{"formula": "wurtzite GaN", "sg": "P63mc", "case": "Li on Ga's site next to Mn on Ga's site, charge -2, spin 2, about Cs symmetry, nucleus: Mn with 4 N at 1.85 to 2.04 Å, part of the defect and with the most spin", "xc": "HSE06 hybrid DFT", "remark": "transition-metal guests' couplings missed their lab check; the orbital term is left out, and may be large", "smallest-magnitude principal value of the ⁵⁵Mn hyperfine tensor [MHz]": -84.2, "⁵⁵Mn principal hyperfine coupling constant of intermediate magnitude [MHz]": -96.2, "⁵⁵Mn hyperfine matrix eigenvalue with the largest absolute value [MHz]": -152, "contact hyperfine coupling of manganese-55 arising from core spin polarization [MHz]": -239}